- W$_2$Ru$_6$B (space group Fm$\bar{3}$m): DFT-r2SCAN imaginary part of the interband dielectric function at 0.5 eV 42, imaginary part of the interband dielectric function at 0.75 eV 44, imaginary part of the interband dielectric function at 1 eV 40, imaginary part of the interband dielectric function at 1.25 eV 44, imaginary part of the interband dielectric function at 1.5 eV 54, imaginary part of the interband dielectric function at 2 eV 51
- La$_8$Cu$_2$In (space group C2/m): DFT-r2SCAN imaginary part of the interband dielectric function at 0.5 eV 96, imaginary part of the interband dielectric function at 0.75 eV 65, imaginary part of the interband dielectric function at 1 eV 52, imaginary part of the interband dielectric function at 1.25 eV 42, imaginary part of the interband dielectric function at 1.5 eV 33, imaginary part of the interband dielectric function at 2 eV 22